With DFT-PBEsol, we obtain for VFeNi2 (space group P4/mmm) (+1% biaxial strain in the (001) plane, other dimensions held) (remark: doubtful) a magnetic moment per atom of 0.2 μB per atom. With DFT-r2SCAN, we obtain for monoclinic ordered MgHfPt$_2$Sb$_{0.5}$As$_{1.5}$ (space group C2) ((001)-plane biaxial strain: -2.4%, cell clamped out of plane) (remark: doubtful: the gap is so narrow that the bands may be crossed or inverted) a calculated electronic band gap of 0.0 eV. Calculations on tetragonal MgLa$_2$Cu$_3$Al$_4$ (space group P-4m2) (-2.4% (100) biaxial strain) with DFT-HSE06 yield a calculated electronic band gap of 0.0 eV. Calculations on monoclinic C$_6$H$_{18}$BGaO (space group P2$_1$/c) with TM (remark: doubtful) yield a m$_h$* (harmonic average over directions) of 4.543 m0. Calculations on tetragonal YPdAs$_2$ (space group P4/nmm) with PET-OMat-S (machine-learned potential) yield a ΔH$_f$ of -0.9 eV/atom. With N12, we obtain for trigonal Ge$_2$Sn$_4$Se$_5$Te (space group P3m1) an average volume per atom of 27 Å3/atom. Calculations on Zn2SnGeAs4 (space group Aem2) with PET-OMat-S (machine-learned potential) yield a bulk modulus of 53 GPa. Calculations on monoclinic C12H8AgN5O3 (space group C2, monoclinic) (3 GPa) with rVV10 yield an electron effective mass of 1.96 m0. With HSEsol, we obtain for monoclinic YIn$_4$ (space group P2$_1$/m) a calculated electronic band gap of 0.0 eV. With DFT-HSE06, we obtain for Pt5Pd3 (space group R-3m) a density of states N(E) averaged over approximately E$_F$ ± 0.2 eV of 0.890 states/eV per atom. With DFT-HSE06, we obtain for orthorhombic U$_3$O$_8$ (triuranium octaoxide) (space group Cmmm) (initial space group Cmmm) a highest spin moment of any atom of 0.837 μB. Calculations on hexagonal ordered Hf$_{1.5}$Ti$_{0.5}$BiAs (space group P-6m2) with r2SCAN+SOC (remark: doubtful: it includes the strain energy of another functional's geometry) yield a ΔH$_f$ of -0.7 eV/atom. Calculations on tetragonal PrIrSi (space group P4/nmm) with PBEsol+U (remark: doubtful: the run may have ended in a false, metastable or unconverged electronic or spin state) yield a density of states N(E) averaged over approximately E$_F$ ± 0.2 eV of 1.012 states/eV per atom, a near-E$_F$ spin polarization of 55.05 % and a highest spin moment of any atom of 2.387 μB. Calculations on orthorhombic Ir$_3$Fe$_3$Pd (space group Cmcm) (at a pressure of 6 GPa) with DFT-PBEsol yield a density of states N(E) averaged over approximately E$_F$ ± 0.4 eV of 1.162 states/eV per atom and a highest spin moment of any atom of 2.445 μB. With HSE06@PBE, we obtain for trigonal ordered In$_{0.125}$Ga$_{0.875}$Se$_{0.875}$S$_{0.125}$ (space group P3m1) (+1% (0001) biaxial strain) a calculated electronic band gap of 1.4 eV. Calculations on phenanthrene (C$_{14}$H$_{10}$) (at a pressure of 3 GPa) with vdW-DF3-opt1 yield a calculated electronic band gap of 2.5 eV.